Calculated properties

Crystal & Symmetry & Theory & L* & a* coordinate in CIELAB color space & CIELAB b* & C* \\
\hline
Hf3TiPt4 & Pm & r2SCAN meta-GGA & 76 & -1 & 6 & 6 \\
MoV$_2$O$_6$ & P4$_2$/mnm, No. 136 & r²SCAN+U & 47 & -3 & -11 & 11 \\
Tl$_7$Hg$_2$ & P$\bar{3}$m1, No. 164 & r2SCAN meta-GGA & 91 & -4 & 8 & 9 \\
AlNb$_4$C$_2$S & P$\bar{6}$m2, No. 187 & r2SCAN meta-GGA & 74 & 6 & -4 & 8 \\